First-principles data

compound, system, functional, remark, infrared band strength per cell for out-of-plane polarisation [km/mol]
Si(110) slab with a single H atom adsorbed on every top-layer atom, "band of the Si-H stretch of SiH bonded to three Si (5 modes per cell) at the reacting site before the step Si-H* + MoO2Cl2 → Si-MoO2Cl* + HCl, in-plane cell area of 1.3 nm²", rev-vdW-DF2, not checked against measurements, 47
α-cristobalite SiO2(101) with 4.9 single silanols per nm², "band of the C-H stretch of CH bonded to two C and Hf (5 modes per cell) at the reacting site after the step O-Hf(C5H5)(NMe2)2* → O-HfH(C5H5)(NMe2)* + MeN=CH2 (earlier: HfCp(NMe2)3 binds at O-H and loses NMe2 as HNMe2), 1.6 nm² cell", r²SCAN+rVV10, not checked against measurements; the product may have lower forms, 2.2
β-Si3N4(0001) covered with NH2 (6.0 nm⁻²) and NH (6.0 nm⁻²), "band of the bend of NH bonded to two Si (the higher in wavenumber of 2 such; one mode per cell) at the reacting site before the step N-H* + SiMe2(NMe2)2 → N-SiMe2(NMe2)* + HNMe2, in-plane cell area of 1.5 nm²", PBEsol, not checked against measurements, 8.2